Simulation summary

crystal; symmetry; system; theory; average outward breathing displacement of the defect's nearest neighbours [Å]; largest atomic shift in the host crystal [Å]
cubic Au₄Ca₃Y; Im-3m, No. 229; neutral calcium vacancy, 32-atom cell; r2SCAN; 0.126; 0.171
orthorhombic B₂Fe₆Si; Immm, No. 71; neutral iron vacancy (3-fold site), 36-atom cell; PBEsol; -0.042; 0.136
monoclinic In₂Li₂STe₃; C2, No. 5; neutral antisite sulfur on the tellurium sublattice (site 1 of 2), 32-atom cell; HSE06; -0.246; 0.349
K2MnI5; I4mm; neutral Mn vacancy, 32-atom cell; r2SCAN; 0.133; 1.312
In2Ga2P3As; Pm; neutral P-on-As antisite (next to 1 Ga and 3 In), 32-atom cell; HSE06; -0.053; 0.073
orthorhombic S₂SeTeZn₄; Pmm2, No. 25; neutral selenium vacancy, 32-atom cell; r2SCAN; -0.114; 0.670
MgZnTe2; Pnma; neutral Te vacancy (next to 1 Mg and 3 Zn), 32-atom cell; r2SCAN; -0.172; 1.411
BaAu2Ga2; I4/mmm; neutral Ga-on-Au antisite, 25-atom cell; r2SCAN; -0.138; 0.161
monoclinic AtBa₂FO; C2/m, No. 12; neutral fluorine vacancy, 30-atom cell; PBEsol; 0.047; 0.085
tetragonal GeScSe; P4/nmm, No. 129; neutral germanium vacancy, 24-atom cell; r2SCAN; 0.059; 0.096
tetragonal Pt₂Ru; I4/mmm, No. 139; neutral antisite ruthenium on the platinum sublattice, 27-atom cell; r2SCAN; -0.035; 0.051
Cd2HgTe3; Cm; neutral Cd vacancy (site 2 of 4), 36-atom cell; r2SCAN; -0.227; 0.277
monoclinic Ge₅Si₇; Pm, No. 6; neutral germanium vacancy (site 2 of 5), 24-atom cell; r2SCAN; -0.555; 1.927
rhombohedral AlAs₇Ga₄In₂; R3m, No. 160; neutral antisite aluminum on the gallium sublattice (site 1 of 4), 56-atom cell; HSE06; -0.004; 0.005
In2Al2N3P; Pm; neutral P vacancy (next to 1 Al and 3 In), 32-atom cell; r2SCAN; -0.315; 0.406
SrPt5Sb; P-1; neutral Pt-on-Sb antisite, 42-atom cell; r2SCAN; 0.042; 0.085